Computed values

When NdOCl in P4/nmm is calculated with r2SCAN, the single-crystal elastic constant C11 is 156 GPa, the single-crystal elastic constant C12 is 53.0 GPa, the single-crystal elastic constant C13 is 61.6 GPa, the single-crystal elastic constant C33 is 103 GPa, the single-crystal elastic constant C44 is 33.9 GPa and the single-crystal elastic constant C66 is 61.5 GPa.

We ran r2SCAN+U on Sr2CrHfO6 in I4/m and found that its single-crystal elastic constant C11 is 307 GPa, its single-crystal elastic constant C12 is 107 GPa, its single-crystal elastic constant C13 is 108 GPa, its single-crystal elastic constant C33 is 337 GPa, its single-crystal elastic constant C44 is 92.4 GPa and its single-crystal elastic constant C66 is 129 GPa.

When MnCu4Al in Cmmm is calculated with r2SCAN, the single-crystal elastic constant C44 is 108 GPa, the single-crystal elastic constant C55 is 3.2 GPa and the single-crystal elastic constant C66 is 106 GPa.

When Ti2VPtN in P4/mmm is calculated with r2SCAN, the single-crystal elastic constant C11 is 413 GPa, the single-crystal elastic constant C12 is 129 GPa, the single-crystal elastic constant C13 is 109 GPa, the single-crystal elastic constant C33 is 439 GPa, the single-crystal elastic constant C44 is 95.6 GPa and the single-crystal elastic constant C66 is 124 GPa.